Computed values

Ge, (O_i–F_i) defect complex, at the measured lattice, charge -1, Cs symmetry
functional: RPBE
remark: the cell may be too small
mean distance from O to 2 Ge neighbours (for the defect's O, 64-site cell, one k-point): 1.803 Å
bond length F-Ge (the shortest at the defect, 64-site cell, one k-point): 2.337 Å